Computed values

Crystal; Symmetry; Functional; Result
InScBa; P4/nmm; DFT-r2SCAN; "ε2^inter(3 eV) 9.6; ε2^inter(5 eV) 4.3"
InLa₃Te₂; Immm; DFT-HSE06; calculated energy band gap 0.00 eV
Ti3V2W(PO4)6; R3; r²SCAN+U; volume 12.5 Å3/atom
In₂CuTi; P4/mmm; DFT-r2SCAN; "reflectance dip wavelength 450 nm; minimum reflectance of the dip 42 %"
Ag₆InO₁₁N; Fmm2; DFT-r2SCAN; "Ag 4d electron count per atom (filled states) 9.3; Ag 4d-band center vs. EF (occupied states) -4.10 eV; In 5s electron count per atom (filled states) 0.6; In 5s-band center vs. EF (occupied states) -5.49 eV; In 5p electron count per atom (filled states) 0.7; In 5p-band center vs. EF (occupied states) -4.23 eV"
parkerite-type Bi₂Pd₃Se₂; -; DFT-r2SCAN; stiffness matrix element C46 4.4 GPa
Cd₂AgCs₃F₉; P-3m1; DFT-r2SCAN; local magnetic moment on Ag 0.53 μ_B
Ir₅Nb₄Sb₅; I-4; DFT-HSE06; "calculated Eg (direct) 1.79 eV; calculated Eg (with SOC) 1.29 eV; calculated lowest direct energy gap with spin–orbit effects 1.67 eV"